Calculated properties

La$_5$Al$_2$As (I4/mcm, #140)
functional: DFT-r2SCAN
shortest Al–Al distance: 2.89 Å
shortest La–La distance: 3.10 Å
distance between the nearest lanthanum and arsenic atoms: 3.20 Å

Ca3Y2Si3O12 (Ia-3d)
functional: DFT-r2SCAN
Bader volume averaged over Ca sites: 11.8 Å3
Bader volume averaged over Y sites: 11.9 Å3
Bader volume averaged over Si sites: 2.9 Å3
Bader volume averaged over O sites: 14.9 Å3